First-principles data

- Cs3Au2I (space group P4/mmm), neutral Cs vacancy (next to 4 Au, 6 Cs and 4 I), 24-atom cell: HSE06 hybrid DFT calculated E_LUMO − E_HOMO 0.000 eV
- Al3RuNb2 (space group No. 194): HSE06 hybrid DFT calculated VBM–CBM gap 0.0 eV
- PbCoLaGeSi (space group No. 44): DFT (PBEsol) mean density of states in a window of roughly ±0.4 eV centred on E_F 0.412 states/eV per atom, G_VRH 48.51 GPa, VRH Young's modulus 123.8 GPa, mixing energy relative to LaCoGe2Si and LaCoPb2Si in the I4mm structure 46.74 meV per atom, Poisson's ratio (Voigt–Reuss–Hill average) 0.276, polycrystalline longitudinal sound velocity 4.321 km/s
- Al2Cu4Sr3 (space group No. 12), barium-for-strontium substitution (Ba_{Sr}) (15-fold site), 1 in 9: PET-OMAD-S (machine-learned potential) substitution energy E_sub 0.3 eV